Simulation summary

Calculations on Au₅PZr [P4/mmm, no. 123] with DFT (PBEsol) (remark: without LO-TO splitting) yield a highest Γ-point phonon frequency of 213 cm^-1.

With DFT (r2SCAN), we obtain for Zn2HgO3 [R-3m] (remark: doubtful) a directionally averaged hole effective mass (harmonic mean) of 1.081 m₀.

Calculations on Ge₂Ta₂Y [I4/mmm, no. 139] with SCAN (remark: doubtful: it includes the strain energy of another functional's geometry) yield a heat of formation of -0.63 eV per atom.

With PET-OMat-S (machine-learned potential), we obtain for AgNi2Ga [P4/mmm] a cell volume per atom of 13.2 Å³ per atom.

With DFT (r2SCAN), we obtain for InGaAl4P6 [P3m1] (-2% biaxial strain in the (0001) plane) an a of 3.841 Å, a lattice parameter c of 19.43 Å, a ρ of 3.200 g/cm^3, a mean nearest-neighbour (NN) spacing of 2.365 Å, a d_min(In–first shell) of 2.460 Å and a maximum first-shell In–neighbour separation r_max of 2.541 Å.

With DFT (PBEsol), we obtain for Al₃In₃Y₂ [Pmmm, no. 47] an incompressibility of 70 GPa.

Calculations on Ag₂KSbSe₄ [I-42m, no. 121] ((100) biaxial strain, ε = -1%) with DFT (LDA) yield a theoretical band gap of 0.00 eV.

With DFT (PBEsol), we obtain for As₂BaCdSr [Cmc2₁, no. 36] ((001) biaxial strain, ε = -2%) (remark: without LO-TO splitting) a highest Γ-point phonon frequency of 190 cm^-1.